We ran r²SCAN on substitutional N on the Si site with added H near the Si$_{3}$N$_{4}$/Si(001) interface (9.0 angstroms inside the silicon from interface 2) (remark: one site in one model; the passivant doesn't stay bonded at the defect; this method missed its lab check) and found that its Si-H bond length (charge state 0) is 1.475 Å, its harmonic Si-H stretch wavenumber (charge state 0) is 2248 cm-1, its anharmonic Si-H stretch wavenumber (charge state 0) is 2160 cm-1, its harmonic Si-D stretch wavenumber (charge state 0) is 1618 cm-1 and its anharmonic Si-D stretch wavenumber (charge state 0) is 1573 cm-1.